MoO3 in C2/m, gap: G0W0; the Bethe-Salpeter equation (on r²SCAN's bands); lowest singlet exciton binding energy from the Bethe–Salpeter equation 1.670 eV; energy of the first bright exciton relative to the lowest singlet exciton 893 meV; splitting between the lowest singlet and the first non-dark singlet 69 meV; total oscillator strength density of the lowest-lying bright exciton 0.81 per nm³; oscillator strength of the first bright exciton along its strongest polarization direction 2.4 per nm³; exciton singlet–triplet splitting 224.8 meV
YTiTaO6 in #143, gap: G0W0; the Bethe-Salpeter equation (on r²SCAN's bands); lowest singlet exciton binding energy from the Bethe–Salpeter equation 1.012 eV; splitting between the lowest singlet and the first non-dark singlet 0.000 meV; exciton singlet–triplet splitting 171.4 meV
(NH4)2K10NaZn6RhF28 in #1; the Bethe-Salpeter equation (on r²SCAN's bands); lowest singlet exciton binding energy from the Bethe–Salpeter equation 4.368 eV; splitting between the lowest singlet and the first non-dark singlet 3858 meV; exciton singlet–triplet splitting 573.1 meV
K2Cu3S2Br in #166; the Bethe-Salpeter equation (on r²SCAN's bands); lowest singlet exciton binding energy from the Bethe–Salpeter equation 0.421 eV; energy of the first bright exciton relative to the lowest singlet exciton 0.000 meV; splitting between the lowest singlet and the first non-dark singlet 0.000 meV; total oscillator strength density of the lowest-lying bright exciton 2.08 per nm³; oscillator strength of the first bright exciton along its strongest polarization direction 3.1 per nm³; exciton singlet–triplet splitting 34.1 meV
GeNbCl5F3 in P-1; the Bethe-Salpeter equation (on r²SCAN's bands); lowest singlet exciton binding energy from the Bethe–Salpeter equation 2.613 eV; splitting between the lowest singlet and the first non-dark singlet 2171 meV; exciton singlet–triplet splitting 518.7 meV
forsterite (Mg2SiO4); the Bethe-Salpeter equation (on r²SCAN's bands); lowest singlet exciton binding energy from the Bethe–Salpeter equation 0.765 eV; oscillator strength of the first bright exciton along its strongest polarization direction 1.9 per nm³; total oscillator strength density of the lowest-lying bright exciton 0.63 per nm³; splitting between the lowest singlet and the first non-dark singlet 495 meV; energy of the first bright exciton relative to the lowest singlet exciton 495 meV
C10H17 in #2; the Bethe-Salpeter equation (on r²SCAN's bands); lowest singlet exciton binding energy from the Bethe–Salpeter equation 0.945 eV; total oscillator strength density of the lowest-lying bright exciton 4.39 per nm³; oscillator strength of the first bright exciton along its strongest polarization direction 13.2 per nm³; exciton singlet–triplet splitting 2143.6 meV
KMgHF2 in #123; the Bethe-Salpeter equation (on r²SCAN's bands); lowest singlet exciton binding energy from the Bethe–Salpeter equation 1.512 eV; energy of the first bright exciton relative to the lowest singlet exciton 0.000 meV; splitting between the lowest singlet and the first non-dark singlet 0.000 meV; total oscillator strength density of the lowest-lying bright exciton 7.04 per nm³; oscillator strength of the first bright exciton along its strongest polarization direction 21.1 per nm³; exciton singlet–triplet splitting 1058.4 meV
BaNbF7 in P21/m, gap: G0W0; the Bethe-Salpeter equation (on r²SCAN's bands); lowest singlet exciton binding energy from the Bethe–Salpeter equation 3.080 eV; splitting between the lowest singlet and the first non-dark singlet 255 meV; exciton singlet–triplet splitting 171.3 meV
NaZnMoO4(OH) in Pnma; the Bethe-Salpeter equation (on r²SCAN's bands); lowest singlet exciton binding energy from the Bethe–Salpeter equation 1.331 eV; exciton singlet–triplet splitting 375.2 meV; oscillator strength of the first bright exciton along its strongest polarization direction 0.5 per nm³; total oscillator strength density of the lowest-lying bright exciton 0.16 per nm³; splitting between the lowest singlet and the first non-dark singlet 0.000 meV; energy of the first bright exciton relative to the lowest singlet exciton 355 meV
CsHfO2F in #123; the Bethe-Salpeter equation (on r²SCAN's bands); lowest singlet exciton binding energy from the Bethe–Salpeter equation 0.691 eV; energy of the first bright exciton relative to the lowest singlet exciton 411 meV; splitting between the lowest singlet and the first non-dark singlet 411 meV; total oscillator strength density of the lowest-lying bright exciton 2.91 per nm³; oscillator strength of the first bright exciton along its strongest polarization direction 4.4 per nm³; exciton singlet–triplet splitting 18.5 meV
Cs4CuTa3F22 in #2; the Bethe-Salpeter equation (on r²SCAN's bands); lowest singlet exciton binding energy from the Bethe–Salpeter equation 4.953 eV; splitting between the lowest singlet and the first non-dark singlet 1752 meV; exciton singlet–triplet splitting 764.9 meV
CsFeAlH6 in #12; the Bethe-Salpeter equation (on r²SCAN's bands); lowest singlet exciton binding energy from the Bethe–Salpeter equation 1.878 eV; energy of the first bright exciton relative to the lowest singlet exciton 1284 meV; splitting between the lowest singlet and the first non-dark singlet 1284 meV; total oscillator strength density of the lowest-lying bright exciton 0.43 per nm³; oscillator strength of the first bright exciton along its strongest polarization direction 1.3 per nm³; exciton singlet–triplet splitting 487.1 meV
K2LiCoH6 in R-3m; the Bethe-Salpeter equation (on r²SCAN's bands); lowest singlet exciton binding energy from the Bethe–Salpeter equation 2.289 eV; exciton singlet–triplet splitting 495.7 meV; splitting between the lowest singlet and the first non-dark singlet 1653 meV
Ca2Sn3O8 in #166, gap: G0W0; the Bethe-Salpeter equation (on r²SCAN's bands); lowest singlet exciton binding energy from the Bethe–Salpeter equation 0.439 eV; energy of the first bright exciton relative to the lowest singlet exciton 67 meV; splitting between the lowest singlet and the first non-dark singlet 67 meV; total oscillator strength density of the lowest-lying bright exciton 0.90 per nm³; oscillator strength of the first bright exciton along its strongest polarization direction 1.4 per nm³; exciton singlet–triplet splitting 61.1 meV
GeSe2 in #142; the Bethe-Salpeter equation (on r²SCAN's bands); lowest singlet exciton binding energy from the Bethe–Salpeter equation 0.149 eV; energy of the first bright exciton relative to the lowest singlet exciton 111 meV; splitting between the lowest singlet and the first non-dark singlet 111 meV; exciton singlet–triplet splitting 27.5 meV
Ca2PdV2O8 in #12; the Bethe-Salpeter equation (on r²SCAN's bands); lowest singlet exciton binding energy from the Bethe–Salpeter equation 1.834 eV; exciton singlet–triplet splitting 491.7 meV; oscillator strength of the first bright exciton along its strongest polarization direction 2.2 per nm³; total oscillator strength density of the lowest-lying bright exciton 0.74 per nm³; splitting between the lowest singlet and the first non-dark singlet 1088 meV; energy of the first bright exciton relative to the lowest singlet exciton 1246 meV